Computed values

| compound | space group | case | functional | remark | result |
|---|---|---|---|---|---|
| In₂LuTl₃Se₆ | No. 12 | - | r²SCAN | - | shear modulus μ 22 GPa; tensile modulus 56 GPa |
| AlMgGdO₄ | No. 14 | - | r²SCAN | - | calculated E_gap 3.7 eV |
| Mn2Ni2Sn3 | Pnma | (103) surface | r²SCAN | - | surface energy per unit area 1.0 J/m^2 |
| Ba2NiRhP2 | Cmc21 | - | r²SCAN | - | shear modulus μ 32 GPa; tensile modulus 84 GPa |
| ZnK₄O₃ | No. 9 | - | r²SCAN | - | crystal density 2.81 g/cm³; decomposition energy ΔE_d (compound minus competing phases) 28 meV per atom; cohesive energy E_c 3.03 eV/atom |
| PbSiC₂ | No. 122 | - | r²SCAN | - | heat of formation 0.6 eV/atom |
| Pd₂Sr₃B₂ON₂ | No. 139 | - | r2SCAN+rVV10 | - | magnetic moment 0.0 Bohr magnetons per atom |
| Co₂Mg₇O₉ | No. 225 | - | HSE06 | the magnetic order is undecided | magnetic moment 0.0 Bohr magnetons per atom |